First-principles data

compound  symmetry  theory  remark  formation energy from the elements [eV/atom]
In₂Au₄AsBi  I4/mmm, #139  PET-OMat-S (machine-learned potential)  doubtful: it relaxed to a cell whose proportions differ from the given one's by over 8%  -0.03
Mo₄Se₃  R-3m, #166  r2SCAN+rVV10  -  0.08
TaIrSn  F-43m  RPA@r2SCAN  -  -0.59
LaYPd₂  Amm2, #38  GGA-PBEsol  -  -0.82